| crystal | space group | theory | theoretical bandgap energy [eV] |
|---|---|---|---|
| monoclinic CaFeO₄ (calcium ferrate(VI)) | P2/c | DFT-HSE06 | 2.1 |